## rhombohedral Ni9ZrCa2 [R-3m]
r2SCAN results
quadrupole coupling size (Zr): 38.5 MHz
highest NQR line (Zr): 11.6 MHz

## triclinic MoTlH2Br8 [P-1]
r2SCAN+U+rVV10 results
site moments (Tl): -0.21 μB
site moments (Mo): 1.55 μB

## rhombohedral RhTe6I3 [R-3c]
r2SCAN+rVV10 results
shear modulus: 9.2 GPa
Young's modulus: 23.8 GPa
Poisson ratio: 0.30
density: 6.04 g/cm³
hydrostatic bulk modulus: 18.4 GPa
universal anisotropy index: 4.3

## ScMgPdSn [F-43m]
r2SCAN results
interband ε2 (3 eV): 16
interband ε2 (5 eV): 11

## monoclinic Nb3Rb2O5Cl7 [C2/c]
r2SCAN results
mean Bader charge (Rb): 0.89 e
mean Bader charge (Nb): 2.75 e
mean Bader charge (O): -1.09 e
mean Bader charge (Cl): -0.65 e

## ThWB4 [Cmmm]
r2SCAN results
colour CIELAB (L*): 73
colour CIELAB (a*): 0.00
colour CIELAB (b*): 2
colour CIELAB (C*): 2

## tetragonal RbCrF3 perovskite [I4/mcm]
r2SCAN+U results
formation energy: -2.88 eV per atom

## tetragonal Sn2Rh2Sr [I4/mmm]
r2SCAN results
remark: metallic, and in good metals electrons carry most of the heat
electronic thermal conductivity by Wiedemann Franz at 300 K: 41 W/(m K)
bulk over shear modulus: 2.13
longitudinal sound speed: 4.16 km/s
transverse sound speed: 2.23 km/s
mean sound speed: 2.49 km/s
Debye temperature: 262 K
minimum lattice thermal conductivity: 0.60 W/(m K)

## monoclinic Ga3Nb2Ge [C2/m]
r2SCAN results
unscreened plasma energy of free electrons: 3.12 eV
least unscreened plasma energy over polarisations: 2.12 eV
lowest plasmon: 17.71 eV
sunlight absorbed by an opaque piece: 43 %
daylight through a 10 nm film: 18 %
width of hyperbolic range: 0.00 eV

## cubic Zn7Ta [Fm-3m]
r2SCAN results
formation energy: -0.01 eV per atom

## Rb2Ni3F8 [C2/m]
r2SCAN+U results
volume: 15.9 Å³ per atom

## tetragonal RbTlH2F4 [I422]
HSE06 results
calculated band gap: 6.09 eV

## orthorhombic RuLi3Cl8 [C222]
r2SCAN results
distance to the next valence band of its spin: 0.00 eV

## monoclinic RbVO2(SeO4)·3H2O [P2_1]
r2SCAN results
electron density of states mass: 7.4 m_e
effective density of conduction states at 300 K: 5.1e+20 per cm³
distance to the next conduction band: 0.00 eV
hole mass: 45 m_e
hole density of states mass: 20 m_e
effective density of valence states at 300 K: 2.3e+21 per cm³

## Rb4OsO4 [I4/m]
r2SCAN results
calculated least direct gap: 1.08 eV
calculated band gap with spin-orbit coupling: 0.89 eV

## tetragonal Sn2CuTi [P4/nmm]
r2SCAN results
interband ε2 (0.5 eV): 45
interband ε2 (0.75 eV): 30
interband ε2 (1 eV): 23
interband ε2 (1.25 eV): 31
interband ε2 (1.5 eV): 31
interband ε2 (2 eV): 28